ordered HfGe0.5Si0.5O4 in I-4, neutral O self-interstitial, 24-atom cell, chemical potentials of the pure elements
functional: vdW-DF-cx
remark: doubtful: it includes the strain energy of another functional's geometry
formation energy: 1.63 eV

K2NaAlF6 in Fm-3m, neutral K vacancy, 40-atom cell, from the pure elements
functional: GGA-PBEsol
formation energy: 6.55 eV

AlB2-type HfB2 in P6/mmm, neutral B vacancy, 24-atom cell, B-rich
functional: GGA-PBE
formation energy: 3.60 eV

ordered Ga0.75Al0.25P in Pmm2, neutral Ga monovacancy (site 2 of 2), 32-atom cell, chemical potentials of the pure elements
functional: GGA-PBE
remark: doubtful: it includes the strain energy of another functional's geometry
formation energy: 4.18 eV